compound; space group; system; theory; remark; result
H₃PO₄-promoted aqueous hydrolysis of the Si-H bond of the native-oxide-on-silicon model cluster Si(OSiH₃)₂(SiH₃)-H; -; 3 additional explicit H₂O, etchant at 1 mol L⁻¹, associative reaction path; r2SCAN-D4/SMD//B3LYP-D4; this method missed its lab check; "relative Gibbs energy of the pre-reactive complex (25 °C, separated reactants as zero) 25.5 kJ mol⁻¹; first transition-state Gibbs energy referenced to infinitely separated reactants (silicon–oxygen bond formation and 2 hydrogen transfers, 25 °C) 77.0 kJ mol⁻¹; Gibbs free energy of the intermediate (adduct) relative to the separated reactants at 25 °C 58.6 kJ mol⁻¹; G_rel of the second TS (Si–H bond rupture with H transfer, 25 °C, zero at the isolated reactants) 79.2 kJ mol⁻¹; ΔG of the product complex vs. separated reactants (25 °C) -58.8 kJ mol⁻¹"
Mo; Im-3m, No. 229; (100) cleavage through a layer of substitutional Cu on Mo sites, Cu areal density 2.52 nm⁻², i.e. 1 per 4 in-plane primitive cells, uncharged cell, interlayer spacing 1.58 Å at the cut; PBEsol on rescaled r2SCAN geometries; "not checked against measurements; may be of another magnetic state"; "change in rigid work of separation per Cu atom relative to the pure crystal -2.00 eV; critical stress σc for rigid cleavage, estimated at the r²SCAN peak-stress opening 38.9 GPa; relative shift of the maximum traction from the pure-crystal value, estimated at the opening of maximum traction in r2SCAN -7.9 %"
Ta2C; P-3m1; Fe on Ta's site, rich limits set by the pure elements or spontaneous vacancies, ignoring other compounds; optB86b-vdW on r2SCAN geometries; not checked against measurements; "Fe impurity formation energy in the Ta-rich limit, referenced to bulk Fe 2.23 eV; Fe impurity formation energy in the C-rich limit, referenced to bulk Fe 1.23 eV"
amorphous In-Ga-O with In:Ga = 1:5; -; "In atom (bonded to 6 O; 3.32 Å from the defect) at an O vacancy with one H 2.8 Å away (charge -1; as H on metal; the missing O was bonded to 3 Ga; the metals nearest to the vacant site are Ga at 1.5 Å, Ga at 1.7 Å, Ga at 2.2 Å, Ga at 3.2 Å and Ga at 3.3 Å)"; r2SCAN; "not checked against measurements; a learned potential made the glass; metals trap two of the electrons, and in HSE06 such forms are almost never as stable as charge +1; without the cell's charged background, about 0.2 eV higher per unit of positive charge; with the core hole its sign may differ"; "initial-state contribution to the In 1s binding energy shift from the average over In atoms in the defect-free film -0.21 eV; initial-state In 1s core-level binding energy shift relative to the same atom in the defect-free structure -0.09 eV"
HfO₂; Pca2₁, No. 29; polar orthorhombic, axes b < c < a, shear on the (001) plane along [010], other stress components relaxed; PBEsol; "not checked against measurements; the crystal gives way abruptly"; shear strain (engineering) at peak stress 10.9 %
amorphous Ga-Zn-O with Ga:Zn = 1:1; -; "Zn atom (bonded to 4 O; 2.50 Å from the defect) at interstitial H (charge -1; as a hydroxyl; nearest metals Zn at 2.4 Å, Zn at 2.5 Å, Ga at 2.6 Å, Ga at 2.8 Å and Zn at 3.0 Å)"; LAK on r2SCAN geometries; "such values missed their lab check; a learned potential made the glass; metals trap two of the electrons; includes a lasting rearrangement of the glass"; C_Q(⁶⁷Zn) 34.3 MHz
wurtzite ZnO; P63mc; Cu on Zn's site, net spin 2 μB at charge +1 and 1 μB at charge 0; HSE06; "the carrier changes its orbital on the way; such barriers missed their lab check, and real ones can be far lower"; height of the crossing point above the initial-state minimum in the configuration coordinate diagram, hole capture at q = 0 0.09 eV
α-cristobalite SiO₂(101) surface with 4.9 single silanol groups per nm²; -; band of the Si-O stretch of OH bonded to Si (one mode per cell) at the reacting site after the step O-HfCl3* + H2S → O-HfCl2(SH)* + HCl (earlier: HfCl4 binds at O-H and loses Cl as HCl), cell area 1.6 nm²; PBEsol; the product may have lower forms; ⟨d⟩ of the stretching bonds 1.624 Å